Calculated properties

a-SiO2 slab with 4.1 surface OH per nm², reaction O-H* + AlMe2(OiPr) → O-AlMe(OiPr)* + CH4 (AlMe2(OiPr) = isopropoxodimethylaluminium) at a full inhibitor layer of (dimethylamino)trimethylsilane (bound by SiMe3(NMe2) + H* → SiC3H9* + C2H7N; 2.8 per nm²), less one molecule per cell,, A = 1.45 nm² per cell / optB88-vdW//r²SCAN+rVV10 (remark: not checked against measurements; an unconfirmed saddle; one patch of a glass that a learned potential made; the slab has a lower form) / transition-state energy (relative to the separated reactants) -0.53 eV / activation barrier (from the adsorbed state) 0.66 eV / shift of the transition-state energy by the inhibitor (inhibited less uninhibited surface, each at its best site) 0.62 eV
amorphous HfO2 surface with OH at an areal density of 6.7 nm⁻², N atom (bonded to 2 C and Si, and to Hf of the surface) of intact adsorbed trimethyl(pyrrolidino)silane, at a coverage of 0.84/nm² / PBEsol ΔSCF on r²SCAN+rVV10 geometries (remark: its lab check passed, but had no case like this; one small patch, and a learned potential made the glass) / core-level N 1s binding energy (from the vacuum level of the adsorbate-free surface, calibrated to one measured line) 403.32 eV
amorphous InGaZnO4 surface with OH at an areal density of 6.9 nm⁻², surface Zn atom (bonded to 4 O; 1.5 Å below the adsorbate-free surface's top heavy atom) beside the adsorbed product of the step O-H* + O-Mg(C5H5)* → (O)2Mg* + CpH (earlier: MgCp2 binds at O-H and loses Cp as CpH), at a coverage of 0.86/nm² / r²SCAN ΔSCF on r²SCAN+rVV10 geometries (remark: its lab check passed, but had no case like this; one small patch, and a learned potential made the glass; the surface is metastable, as it has a lower form; its calibration, in a metal, may not carry over; the product may have lower forms) / core-level Zn 2p3/2 binding energy (from the vacuum level of the adsorbate-free surface, calibrated to one measured line) 1025.95 eV